{"compound": "Li4V2OF7", "space_group": "Cm", "method": "r2SCAN+U", "minimum V–O interatomic distance [Å]": 1.88, "minimum Li–O interatomic distance [Å]": 1.89, "minimum Li–F interatomic distance [Å]": 1.91}
{"compound": "NaAc2WO6", "space_group": "R-3", "method": "r2SCAN+U", "average Bader volume per Na atom [Å3]": 7.0, "average Bader volume per Ac atom [Å3]": 21.3, "average Bader volume per W atom [Å3]": 9.3, "average Bader volume per O atom [Å3]": 13.6}
{"compound": "Ag5Zn4Sn", "space_group": "P4/mmm", "method": "r²SCAN", "average Bader volume per Ag atom [Å3]": 18.3, "average Bader volume per Zn atom [Å3]": 13.3, "average Bader volume per Sn atom [Å3]": 23.7}
{"compound": "Mg17Zn11Si", "space_group": "Cm", "method": "r²SCAN", "ρλ figure of merit along the worst transport axis [×10⁻¹⁶ Ω m²]": 22.6}
{"compound": "CsCd2InBr8", "space_group": "P-1", "method": "r2SCAN+rVV10", "Bader partial charge averaged over Cs sites [e]": 0.87, "Bader partial charge averaged over Cd sites [e]": 1.07, "Bader partial charge averaged over In sites [e]": 1.53, "Bader partial charge averaged over Br sites [e]": -0.57}
{"compound": "RaPb2(CO3)2F2", "space_group": "R-3m", "method": "r2SCAN+rVV10", "minimum C–O interatomic distance [Å]": 1.29, "minimum Pb–F interatomic distance [Å]": 2.23, "minimum Ra–O interatomic distance [Å]": 2.90}
{"compound": "MgPt6Al8", "space_group": "R-3", "method": "r²SCAN", "N(EF) with SOC [per eV per atom]": 0.22, "cohesive energy with SOC [eV atom⁻¹]": 5.12}
{"compound": "Ca2Mn2Ni15", "space_group": "R-3m", "method": "r²SCAN", "average Bader volume per Ca atom [Å3]": 12.2, "average Bader volume per Mn atom [Å3]": 11.2, "average Bader volume per Ni atom [Å3]": 12.9}
{"compound": "Ba2PaZrO6", "space_group": "P4/mmm", "method": "r²SCAN", "5d-projected local density of states at the Fermi level per eV per barium atom": 0.086, "6d-projected local density of states at the Fermi level per eV per protactinium atom": 0.018, "5f-projected local density of states at the Fermi level per eV per protactinium atom": 3.75, "4d-projected local density of states at the Fermi level per eV per zirconium atom": 0.26, "2p-projected local density of states at the Fermi level per eV per oxygen atom": 0.004}
{"compound": "MgCo3Ru3P4", "space_group": "P-6m2", "method": "r²SCAN", "elastic constant C11 [GPa]": 355, "elastic constant C12 [GPa]": 143, "elastic constant C13 [GPa]": 167, "elastic constant C33 [GPa]": 236, "elastic constant C44 [GPa]": 102}
{"compound": "Tl3(SeO4)F", "space_group": "P-43m", "method": "r²SCAN", "splitting of the top two valence bands [eV]": 0.00}
{"compound": "Mg3Hf2Zr2", "space_group": "Cmmm", "method": "r²SCAN", "bandwidth of hyperbolic dispersion [eV]": 0.00, "avg. Im ε_inter for λ from 800 to 2500 nm": 46}